[r²SCAN+rVV10] a-Al₂O₃ (7.2 OH/nm²), reaction PhCOOH → C7H5O2* + H* (by O-H scission; PhCOOH = benzoic acid), 1.11 nm² surface unit cell (remark: one patch of a glass that a learned potential made; other bonds change too; the slab has a lower form): dTS(H–O) of the bond formed in the reaction = 1.22 Å, dTS(O–Al) of the bond formed in the reaction = 1.89 Å, dTS(O–H) of the bond cleaved in the reaction = 1.23 Å, lower limit on the imaginary-mode wavenumber at the TS = 523 1/cm
[r²SCAN+rVV10] amorphous SiO2 with 4.1 OH per nm², reaction triazole → C2H2N3* + H* (by N-H scission, opening one of the surface's Si-O bonds; triazole = 1,2,4-triazole), 1.45 nm² cell (remark: one patch of a glass that a learned potential made; the slab has a lower form): dTS(H–O) of the bond formed in the reaction = 1.01 Å, dTS(N–Si) of the bond formed in the reaction = 1.83 Å, dTS(N–H) of the bond cleaved in the reaction = 1.60 Å, dTS(O–Si) of the bond cleaved in the reaction = 2.48 Å, lower limit on the imaginary-mode wavenumber at the TS = 102 1/cm
[r²SCAN+rVV10] a-HfO₂ (6.7 OH/nm²), reaction C3H9OSi* + H2O → C3H10OSi + OH* at a full inhibitor layer of (dimethylamino)trimethylsilane (bound by SiMe3(NMe2) + H* → SiC3H9* + C2H7N; 2.5 per nm²), 1.19 nm² surface unit cell (remark: one patch of a glass that a learned potential made): dTS(H–O) of the bond formed in the reaction = 1.13 Å, dTS(O–Hf) of the bond formed in the reaction = 2.08 Å, dTS(O–H) of the bond cleaved in the reaction = 1.27 Å, dTS(O–Hf) of the bond cleaved in the reaction = 2.43 Å, lower limit on the imaginary-mode wavenumber at the TS = 269 1/cm, ZPE correction to the transition-state energy, relative to the separated reactants = 0.01 eV